First-principles data

formula & symmetry & functional & remark & result & experiment \\
\hline
H₃HoO₃ & P6₃/m & r2SCAN & 4f levels left out & pressure coefficient of the band gap dE_g/dP 28.5 meV/GPa; theoretical derivative of the band gap with respect to ln V -2.43 eV; theoretical volume deformation potential of the minimum direct band gap -2.43 eV; bulk modulus (K) 85.3 GPa & - \\
CO₃Sr & P2₁/m & r2SCAN & - & pressure coefficient of the band gap dE_g/dP 5.7 meV/GPa; theoretical derivative of the band gap with respect to ln V -0.31 eV; bulk modulus (K) 54.4 GPa & CO3Sr (strontianite (aragonite type), Pnma): bulk modulus 59 GPa (single crystal, 298 K, adiabatic, from single-crystal stiffnesses, Brillouin spectroscopy) \\
C₁₄H₁₄AgN₅O₃ & P2/c & r²SCAN+rVV10 & - & pressure coefficient of the band gap dE_g/dP -190 meV/GPa; theoretical derivative of the band gap with respect to ln V 2.84 eV; bulk modulus (K) 15.0 GPa & - \\
C₈H₁₂BrN₃O₃S & P2₁ & r²SCAN+rVV10 & - & pressure coefficient of the band gap dE_g/dP -72.0 meV/GPa; theoretical derivative of the band gap with respect to ln V 1.19 eV; theoretical volume deformation potential of the minimum direct band gap 1.19 eV; bulk modulus (K) 16.5 GPa & - \\
BF₄Li & P3₁21 & r2SCAN & - & pressure coefficient of the band gap dE_g/dP 274 meV/GPa; theoretical derivative of the band gap with respect to ln V -2.94 eV; theoretical volume deformation potential of the minimum direct band gap -2.72 eV; bulk modulus (K) 10.8 GPa & - \\
BiMnS2Cl & Pnma & r2SCAN & - & pressure coefficient of the band gap dE_g/dP -0.3 meV/GPa; theoretical derivative of the band gap with respect to ln V 0.01 eV; d ln μ/d ln V of the magnetic moment μ 0.11; bulk modulus (K) 40.2 GPa & - \\
BaFe2F7 & P-1 & r²SCAN+U & - & pressure coefficient of the band gap dE_g/dP -34.4 meV/GPa; theoretical derivative of the band gap with respect to ln V 2.07 eV; theoretical volume deformation potential of the minimum direct band gap 2.41 eV; d ln μ/d ln V of the magnetic moment μ 0.02; bulk modulus (K) 60.2 GPa & - \\
AgF₃Zn & R-3 & r2SCAN & - & pressure coefficient of the band gap dE_g/dP -15.0 meV/GPa; theoretical derivative of the band gap with respect to ln V 1.22 eV; theoretical volume deformation potential of the minimum direct band gap 1.22 eV; bulk modulus (K) 80.9 GPa & - \\
InSe₂Y & R-3m & r²SCAN+rVV10 & - & pressure coefficient of the band gap dE_g/dP -145 meV/GPa; theoretical derivative of the band gap with respect to ln V 6.20 eV; bulk modulus (K) 42.8 GPa & - \\
GaSiSe3 & P-31m & r²SCAN+rVV10 & - & pressure coefficient of the band gap dE_g/dP -50.1 meV/GPa; theoretical derivative of the band gap with respect to ln V 1.38 eV; theoretical volume deformation potential of the minimum direct band gap 0.54 eV; bulk modulus (K) 27.6 GPa & - \\
BaMn₂O₈V₂ & R-3 & r²SCAN+U & - & pressure coefficient of the band gap dE_g/dP -20.2 meV/GPa; theoretical derivative of the band gap with respect to ln V 1.31 eV; theoretical volume deformation potential of the minimum direct band gap 1.30 eV; d ln μ/d ln V of the magnetic moment μ 0.06; bulk modulus (K) 65.2 GPa & - \\
AgC₅O₃NH₄S & C2 & r²SCAN+rVV10 & - & pressure coefficient of the band gap dE_g/dP -74.4 meV/GPa; theoretical derivative of the band gap with respect to ln V 1.76 eV; theoretical volume deformation potential of the minimum direct band gap 1.51 eV; bulk modulus (K) 23.7 GPa & - \\
DyN₃O₉ & P2₁/c & r²SCAN+rVV10 & 4f levels left out & pressure coefficient of the band gap dE_g/dP 0.0 meV/GPa; theoretical derivative of the band gap with respect to ln V 0.00 eV; theoretical volume deformation potential of the minimum direct band gap 0.00 eV; bulk modulus (K) 26.1 GPa & - \\
CaF₆Sn & Fm-3m & r2SCAN & - & pressure coefficient of the band gap dE_g/dP 81.9 meV/GPa; theoretical derivative of the band gap with respect to ln V -5.05 eV; theoretical volume deformation potential of the minimum direct band gap -5.05 eV; bulk modulus (K) 61.7 GPa & - \\
BaBi₂Ca₂ & P-3m1 & r²SCAN+rVV10 & - & pressure coefficient of the band gap dE_g/dP -32.6 meV/GPa; theoretical derivative of the band gap with respect to ln V 0.98 eV; bulk modulus (K) 29.9 GPa & - \\
Tb2SnS5 & Pbam & r2SCAN & 4f levels left out & pressure coefficient of the band gap dE_g/dP 8.5 meV/GPa; theoretical derivative of the band gap with respect to ln V -0.72 eV; theoretical volume deformation potential of the minimum direct band gap -1.03 eV; bulk modulus (K) 84.4 GPa & - \\
C12H26Cl2N2O2 & P-1 & r²SCAN+rVV10 & - & pressure coefficient of the band gap dE_g/dP 149 meV/GPa; theoretical derivative of the band gap with respect to ln V -2.06 eV; theoretical volume deformation potential of the minimum direct band gap -2.02 eV; bulk modulus (K) 13.9 GPa & - \\
Ba2AuAs & Fm-3m & r²SCAN+rVV10 & - & pressure coefficient of the band gap dE_g/dP -6.1 meV/GPa; theoretical derivative of the band gap with respect to ln V 0.26 eV; theoretical volume deformation potential of the minimum direct band gap 0.48 eV; bulk modulus (K) 41.8 GPa & - \\
C₁₀H₁₆Br₆In₂P₂ & Pm & r²SCAN+rVV10 & - & pressure coefficient of the band gap dE_g/dP -134 meV/GPa; theoretical derivative of the band gap with respect to ln V 1.24 eV; theoretical volume deformation potential of the minimum direct band gap 1.62 eV; bulk modulus (K) 9.2 GPa & - \\
CrO₁₂TeW₂ & P1 & r2SCAN & - & pressure coefficient of the band gap dE_g/dP 48.4 meV/GPa; theoretical derivative of the band gap with respect to ln V -2.78 eV; bulk modulus (K) 57.3 GPa & - \\
BaCs₂S₄Th & P2/m & r²SCAN+rVV10 & - & pressure coefficient of the band gap dE_g/dP -35.1 meV/GPa; theoretical derivative of the band gap with respect to ln V 1.31 eV; theoretical volume deformation potential of the minimum direct band gap 1.59 eV; bulk modulus (K) 37.4 GPa & - \\
CoCuF₆Ni & C2/c & r²SCAN+U & - & pressure coefficient of the band gap dE_g/dP -29.8 meV/GPa; theoretical derivative of the band gap with respect to ln V 2.80 eV; d ln μ/d ln V of the magnetic moment μ 0.03; bulk modulus (K) 93.8 GPa & - \\
Ba2CuO2I & P21/m & r²SCAN+rVV10 & - & pressure coefficient of the band gap dE_g/dP -28.8 meV/GPa; theoretical derivative of the band gap with respect to ln V 0.92 eV; theoretical volume deformation potential of the minimum direct band gap 0.96 eV; bulk modulus (K) 32.0 GPa & - \\
ordered AgGa₀.₅Al₀.₅Te₂ & I-4 & r²SCAN+rVV10 & - & pressure coefficient of the band gap dE_g/dP 75.5 meV/GPa; theoretical derivative of the band gap with respect to ln V -3.74 eV; theoretical volume deformation potential of the minimum direct band gap -3.74 eV; bulk modulus (K) 49.6 GPa & - \\
CrO₈P₂Sr & C2/m & r²SCAN+U & - & pressure coefficient of the band gap dE_g/dP 23.4 meV/GPa; theoretical derivative of the band gap with respect to ln V -1.65 eV; theoretical volume deformation potential of the minimum direct band gap -1.13 eV; d ln μ/d ln V of the magnetic moment μ 0.39; bulk modulus (K) 70.7 GPa & - \\
half-Heusler RhSbZr & - & r2SCAN & - & pressure coefficient of the band gap dE_g/dP 9.9 meV/GPa; theoretical derivative of the band gap with respect to ln V -1.47 eV; theoretical volume deformation potential of the minimum direct band gap -3.21 eV; bulk modulus (K) 149 GPa & - \\
AgAl₂AsO₆ & C2/c & r2SCAN & - & pressure coefficient of the band gap dE_g/dP 1.7 meV/GPa; theoretical derivative of the band gap with respect to ln V -0.16 eV; theoretical volume deformation potential of the minimum direct band gap 0.59 eV; bulk modulus (K) 99.2 GPa & - \\
Ba₃Co₂O₈ & R-3m & r²SCAN+U & - & pressure coefficient of the band gap dE_g/dP -5.4 meV/GPa; theoretical derivative of the band gap with respect to ln V 0.42 eV; theoretical volume deformation potential of the minimum direct band gap 0.44 eV; bulk modulus (K) 77.7 GPa & - \\
BaF₈Y₂ & P4/mmm & r2SCAN & - & pressure coefficient of the band gap dE_g/dP 74.7 meV/GPa; theoretical derivative of the band gap with respect to ln V -5.12 eV; theoretical volume deformation potential of the minimum direct band gap -5.12 eV; bulk modulus (K) 68.6 GPa & - \\
Br₁₀CoEr₆ & P-1 & r²SCAN+rVV10 & 4f levels left out; 4f moments left out & pressure coefficient of the band gap dE_g/dP -35.0 meV/GPa; theoretical derivative of the band gap with respect to ln V 0.86 eV; theoretical volume deformation potential of the minimum direct band gap 0.48 eV; d ln μ/d ln V of the magnetic moment μ 0.34; bulk modulus (K) 24.6 GPa & - \\
SrGeSe3 & C2/m & r²SCAN+rVV10 & - & pressure coefficient of the band gap dE_g/dP -1.4 meV/GPa; theoretical derivative of the band gap with respect to ln V 0.05 eV; theoretical volume deformation potential of the minimum direct band gap 0.89 eV; bulk modulus (K) 33.0 GPa & - \\
AgS₃ScSn & Cmcm & r2SCAN & - & pressure coefficient of the band gap dE_g/dP -156 meV/GPa; theoretical derivative of the band gap with respect to ln V 5.94 eV; theoretical volume deformation potential of the minimum direct band gap 2.66 eV; bulk modulus (K) 38.2 GPa & - \\